Computed values

Calculations on the (001) face of Sc5ZrRu6 [Immm, orthorhombic] (20.2 Å thick) with LDA yield an average DOS within approximately ±0.2 eV of the Fermi level of 0.812 states/eV per atom. With GGA-PBEsol, we obtain for TaMn2Si [Fm-3m, cubic] an average DOS within approximately ±0.2 eV of the Fermi level of 0.849 states/eV per atom, an average electron speed at the Fermi level of 2.340 10⁵ m/s, a spin polarisation of the electronic states near the Fermi level of -55.73 %, a Voigt–Reuss–Hill shear modulus of 126.8 GPa, a modulus of elasticity (Hill average) of 327.1 GPa and an elastic tensor component C11 of 412.5 GPa. With r²SCAN, we obtain for Pd4Au3Al [I4/mmm, tetragonal] an average DOS within approximately ±0.2 eV of the Fermi level of 0.191 states/eV per atom. Calculations on the (11-20) face of LaAgPb [P63mc, hexagonal] (9.7 Å thick) with LDA yield an average DOS within approximately ±0.2 eV of the Fermi level of 0.357 states/eV per atom. Calculations on La4YIn5 [P4/mmm, tetragonal] with HSE yield an average DOS within approximately ±0.2 eV of the Fermi level of 0.364 states/eV per atom. With HSEsol, we obtain for the (110) face of YSc2Pd3 [P4/mmm, tetragonal] (7.1 Å thick) an average DOS within approximately ±0.2 eV of the Fermi level of 0.496 states/eV per atom. With GGA-PBEsol, we obtain for the (001) face of Ni2Al5 [C2/c, monoclinic] (13.2 Å thick) an average DOS within approximately ±0.2 eV of the Fermi level of 0.422 states/eV per atom. With rev-vdW-DF2, we obtain for the (11-20) face of Sc2SbTe [R3m, rhombohedral] (4.0 Å thick) an average DOS within approximately ±0.2 eV of the Fermi level of 1.002 states/eV per atom. With AM05, we obtain for the (11-20) surface of Fe2Co2Ni [R3m] (4.9 Å film) an average DOS within approximately ±0.2 eV of the Fermi level of 1.239 states/eV per atom, a spin polarisation of the electronic states near the Fermi level of -65.80 % and a maximum local spin moment of 3.057 μ_B. With r²SCAN, we obtain for a thin film exposing the (001) face of Mg2Zr2Zn (thickness ≈ 10 Å, indices referred to the ordered cell, Cd substituted for the outermost Mg) an average DOS within approximately ±0.2 eV of the Fermi level of 0.624 states/eV per atom. Calculations on the (0001) face of Fe6ZrGe4 [R-3m, rhombohedral] (6.6 Å thick) with GGA-PBEsol (remark: not the ground state; doubtful) yield an average DOS within approximately ±0.2 eV of the Fermi level of 0.964 states/eV per atom and a spin polarisation of the electronic states near the Fermi level of -23.95 %. Calculations on the (10-10) face of FePt2 [P63/mmc, hexagonal] (14.9 Å thick) with GGA-PBEsol yield an average DOS within approximately ±0.2 eV of the Fermi level of 0.781 states/eV per atom, a spin polarisation of the electronic states near the Fermi level of -42.44 % and a maximum local spin moment of 3.291 μ_B. Calculations on the (10-10) face of MgSc3In2 [P-3m1, trigonal] (4.3 Å thick) with r²SCAN yield an average DOS within approximately ±0.2 eV of the Fermi level of 0.992 states/eV per atom. Calculations on the (001) surface of LaGa3 [C2/m] (20.8 Å film) with HSE yield an average DOS within approximately ±0.2 eV of the Fermi level of 0.227 states/eV per atom. Calculations on the (10-10) face of Y3AuAl3Ge2 [P-62m, hexagonal] (12.1 Å thick) with HSE (remark: doubtful) yield an average DOS within approximately ±0.2 eV of the Fermi level of 0.382 states/eV per atom. With r²SCAN, we obtain for the (100) face of Co5Ag3 [Imm2, orthorhombic] (6.6 Å thick) an average DOS within approximately ±0.2 eV of the Fermi level of 0.559 states/eV per atom, a spin polarisation of the electronic states near the Fermi level of -52.32 % and a maximum local spin moment of 2.157 μ_B. Calculations on the (10-10) face of CuAuO2 [P63/mmc, hexagonal] (5.2 Å thick) with GGA-PBEsol yield an average DOS within approximately ±0.2 eV of the Fermi level of 0.608 states/eV per atom and a maximum local spin moment of 0.000 μ_B. Calculations on the (110) face of RuIrCuAl [P4mm, tetragonal] (10.1 Å thick) with r²SCAN yield an average DOS within approximately ±0.2 eV of the Fermi level of 0.750 states/eV per atom. With HSE, we obtain for the (110) surface of Cu5Al4 [I4/mmm] (16.7 Å film) an average DOS within approximately ±0.2 eV of the Fermi level of 0.281 states/eV per atom. With vdW-DF3-opt1, we obtain for the (010) face of CaRhZn [Pnma, orthorhombic] (13.1 Å thick) an average DOS within approximately ±0.2 eV of the Fermi level of 0.441 states/eV per atom. Calculations on the (100) face of VO2 [I4/m, tetragonal] (5.0 Å thick) with GGA-PBEsol yield an average DOS within approximately ±0.2 eV of the Fermi level of 0.505 states/eV per atom, a spin polarisation of the electronic states near the Fermi level of 96.13 % and a maximum local spin moment of 1.120 μ_B. With GGA-PBEsol, we obtain for the (10-11) face of ThCd2 [P6/mmm, hexagonal] (15.9 Å thick) (remark: doubtful) an average DOS within approximately ±0.2 eV of the Fermi level of 0.701 states/eV per atom. With SOGGA, we obtain for the (100) face of RuCoNi [C2/m, monoclinic] (10.5 Å thick) an average DOS within approximately ±0.2 eV of the Fermi level of 1.522 states/eV per atom, a spin polarisation of the electronic states near the Fermi level of -6.41 % and a maximum local spin moment of 1.534 μ_B. With GGA-PBEsol, we obtain for the (100) surface of RhAg2Zn5 [I4/mmm] (3.9 Å film) (remark: doubtful) an average DOS within approximately ±0.2 eV of the Fermi level of 0.334 states/eV per atom. Calculations on Ta6Mo [I4/mmm] with optPBE-vdW yield an average DOS within approximately ±0.2 eV of the Fermi level of 1.251 states/eV per atom. Calculations on AuF2 [Cmce] with r2SCAN+D3(BJ) yield an average DOS within approximately ±0.2 eV of the Fermi level of 0.450 states/eV per atom. Calculations on La2RhAs2 [P63/mmc] with rev-vdW-DF2 yield an average DOS within approximately ±0.2 eV of the Fermi level of 0.685 states/eV per atom. Calculations on the (11-20) surface of PdNiIn2Bi [P3m1] (6.7 Å film) with r2SCAN+rVV10 yield an average DOS within approximately ±0.2 eV of the Fermi level of 0.500 states/eV per atom. With HISS, we obtain for the (100) surface of YAu2Ga2 [P4/nmm] (8.5 Å film) (remark: doubtful: the cells may differ in a second way, such as a distortion that only some of them made, so their differences needn't come from the stated change) an average DOS within approximately ±0.2 eV of the Fermi level of 0.329 states/eV per atom. With GGA-PBEsol, we obtain for the (110) surface of LaCu2 [I41/amd] (12.7 Å film) an average DOS within approximately ±0.2 eV of the Fermi level of 0.704 states/eV per atom. With r²SCAN, we obtain for the (11-20) face of Mg4IrPtIn2 [P-6m2, hexagonal] (11.5 Å thick) an average DOS within approximately ±0.2 eV of the Fermi level of 0.536 states/eV per atom. With HSE, we obtain for the (010) face of Au3GaSn [P21/m, monoclinic] (8.4 Å thick) an average DOS within approximately ±0.2 eV of the Fermi level of 0.302 states/eV per atom.